Simulation summary

With PBEsol ΔSCF on r2SCAN+rVV10 geometries, we obtain for a C atom (bonded to H and 2 N; C-N 1.31 to 1.36 Å) of intact adsorbed 1,2,4-triazole on amorphous SiO2 with a surface fluorine density of 4.1 nm⁻² (adsorption density 0.69 nm⁻²) (remark: not checked against measurements; one small patch, and a learned potential made the glass; the surface is metastable, as it has a lower form) a core-level C 1s binding-energy shift (relative to C bonded to H and 2 N in gaseous triazole, 1.32 and 1.36 Å from its heavy neighbours) of 0.98 eV.
Calculations on a C atom (bonded to 3 H and C) of intact adsorbed HNEtMe on hydroxylated m-HfO2(-111) with terminal and bridging OH coverages of 2.3 and 2.3 nm⁻² (adsorption density 0.76 nm⁻²) with PBEsol ΔSCF on r2SCAN+rVV10 geometries (remark: not checked against measurements) yield a core-level C 1s binding-energy shift (relative to C bonded to 3 H and C in gaseous HNEtMe) of -0.70 eV.